We ran BEEF-vdW against the same mixture on orthorhombic PdSrNa3 (Cmcm) (compare: mixture) and found that its energy in BEEF-vdW above the mixture of its competing phases is 21 meV per atom.
We ran BEEF-vdW against the same mixture on trigonal SrBaNH (P3m1) (compare: mixture) and found that its energy in BEEF-vdW above the mixture of its competing phases is 34 meV per atom.